Computed values

We ran HSE06 hybrid DFT on an N atom (bonded to 3 Si at 1.70 to 1.78 Å; 2.5 Å from the defect's centre; 6.6 Å into the amorphous Si3N4 from the interface) at an N dangling bond (backed by two Si) (charge 0; spin moment 1 μB; 5.1 Å into the amorphous Si3N4 from the interface) in a stack of SiO2/Si3N4 interface model 2 (remark: one small model of the interface) and found that its ground-state IAO charge of N is -1.08 e.

We ran r2SCAN+rVV10 on the reaction HfCl4 → HfCl3* + Cl* at a full inhibitor layer of C6H6 (bound by C6H6 → C6H5* + ½ H2; 2.7 per nm²), less one molecule per cell, on bare W(110) (1.48 nm² cell) (remark: not checked against measurements; from a constrained structure, not a true saddle) and found that its transition-state energy relative to the separated reactants is -2.83 eV and its increase in TS energy caused by the inhibitor, relative to the uninhibited surface, each at its best site is 0.19 eV.

We ran ωB97M(2)//PBE0-D3(BJ) on the gas-phase reaction Y(EtCp)3 + H2O → Y(EtCp)2(OH) + EtCpH (remark: not checked against measurements; the saddle lies below the separated products; the barrier from the reactants' complex may be much higher) and found that its enthalpy of activation, ΔH‡, at T = 298 K for a single step, with separated reactants as the zero of enthalpy is 10.3 kJ mol⁻¹.

When a single Ru adatom on the Mo(110) surface whose outermost layer is one-quarter Ga is calculated with RPBE (remark: the same calculation in r2SCAN+rVV10 missed its lab check on metal adatoms; the added element's arrangement is assumed), the atomic adsorption energy with respect to the isolated atom (negative means binding) is -5.286 eV.

We ran HSE06 on r2SCAN geometries on a Ga atom (bonded to 5 O at 1.85 to 2.03 Å) (the lower in coupling of 2 such) in amorphous InGaZnO4 (cooled at 270 K/ps) (defect-free, quenched sample 3) (remark: such values missed their lab check; a learned potential made the glass) and found that its C_Q (e²qQ/h) of ⁷¹Ga is -19.0 MHz.

When adsorbed RuF4 on the Ru/Si-terminated (110) surface of CsCl-type RuSi is calculated with r2SCAN+rVV10//rev-vdW-DF2 (remark: the same calculation in rev-vdW-DF2 missed its lab check), the binding energy to the surface (negative if bound) is -3.48 eV and the ΔE_f (vs. Ru(s), HF(g), H2(g)) is 0.09 eV.

We ran HSE06//r2SCAN+rVV10 on the reconstructed fluorinated monoclinic ZrO2(-111) surface bearing F, after replacement of 1.5 O atoms per nm² with 2 F each (1.33 nm² cell) (remark: a rebuilt layer, which a real surface needn't reach) and found that its change in vacuum level on surface modification, aligned to the potential in the slab interior is -0.53 eV.

We ran r2SCAN meta-GGA on Hf-substituted AlN in the rocksalt structure (cation-site occupancy: 6.25% Hf, 2.08% compensating vacancies) (stress-free, one quasi-random Al44Hf3N48 cell) (remark: not checked against measurements) and found that its lattice parameter a is 4.087 angstrom.

We ran DFT (PBEsol) on Au at an interstitial site (Au_i) in beta-gallium oxide (No. 12) (in the lowest form on its migration path) (remark: not checked against measurements) and found that its relaxation volume for q = +1, E_F at the VBM is 18.8 Å^3 and its relaxation volume of the defect with charge +1, electron chemical potential at the CBM is 26.1 Å^3.

When a Si dangling bond with two C back-bonds and one N back-bond near the nitridated SiO2/4H-SiC(11-20) interface (0.6 Å into the 4H-SiC from interface 1, total charge 0, reaction: Si-H + HCl → Si-Cl + H2) is calculated with HSE06 + transition-state theory with a kT/h prefactor (remark: one path at one site in one model; not checked against measurements), the log10 of the zero-point-energy-corrected forward reaction frequency in Hz (s⁻¹) at 125 °C is 5.0, the log10 of the zero-point-energy-corrected forward reaction frequency in Hz (s⁻¹) at 400 °C is 8.5, the base-10 logarithm of the reverse rate constant (s⁻¹) including zero-point energy at 125 °C is -7.6 and the base-10 logarithm of the reverse rate constant (s⁻¹) including zero-point energy at 400 °C is 1.0.

When a stack of SiO2 on Si(001) under 1.5% biaxial compression (interface 1) is calculated with r2SCAN meta-GGA (remark: one small model of the interface; the same calculation in HSE06 missed its lab check), the valence band offset of silicon with amorphous SiO2, as VBM of silicon minus VBM of the amorphous SiO2 is 2.97 eV and the conduction band minimum of amorphous SiO2 relative to the Si conduction band minimum is 2.82 eV.

We ran rev-vdW-DF2 on the band of the O-H stretch of OH bonded to Hf (the higher in wavenumber of 2 such; one mode per cell) at the reacting site after the step Hf-O-H* + SiH3(NiPr2) → Hf-O-SiH3* + HNiPr2 (earlier: HfCl4 binds at O-H and loses Cl as HCl, then H2O replaces the grafted group's Cl with OH, releasing HCl (three times)) on α-cristobalite SiO2(101) slab bearing 4.9 single silanols (≡Si-OH) per square nanometer of surface (1.6 nm² cell) (remark: the product may have lower forms) and found that its average length of the bonds undergoing the stretching vibration is 0.969 angstrom.

We ran harmonic transition-state theory on optB88-vdW//rev-vdW-DF2 on the dissociation of SiI2N(C(CH3)(NCH3))(CH3)* into Me-amd* and SiI2* on Ni/Si-terminated NiSi(111) (Me-amd: N,N'-dimethylacetamidinate) (remark: the same calculation in rev-vdW-DF2 missed its lab check on barriers; the surface itself rearranges; a bond is so stretched that an adsorbate may be little more than its pieces; only an estimate, as no saddle converged) and found that its base-10 logarithm of the per-site reverse rate constant in s⁻¹ at 300 °C and unit coverages is 5.5.

When SiClCH3 on Si-terminated NbSi2(10-12) is calculated with rev-vdW-DF2 (remark: this method missed its lab check), the formation energy relative to CH4(g), SiH4(g), HCl(g) and H2(g) is -1.22 eV.

When CH3CH2CH2(ads) → CH3CH2CH(ads) + H(ads) on Si-terminated Mo3Si(110) is calculated with harmonic transition-state theory on optB88-vdW//rev-vdW-DF2 (remark: the same calculation in rev-vdW-DF2 missed its lab check on barriers), the lg(k_fwd/s⁻¹) at 200 °C is 4.1, the lg(k_fwd/s⁻¹) at 300 °C is 5.7, the lg(k_fwd/s⁻¹) at 400 °C is 6.8 and the base-10 logarithm of the per-site reverse rate constant in s⁻¹ at 300 °C and unit coverages is 11.4.

We ran RPBE//rev-vdW-DF2 on the reaction Co(CH3CH(CH3)NCHCHNC(CH3)CH3)(iPr-dad)* → Co(iPr-dad)* + CH3CH(CH3)NCHCHNC(CH3)CH3* on Al/Co-terminated CoAl(110) (iPr-dad: 1,4-diisopropyl-1,4-diazabutadiene) (remark: the program warned about an electronic state; the barrier may be far too high, as the path may not begin at the reactant's lowest pose) and found that its activation energy from the adsorbed reactant is 1.00 eV.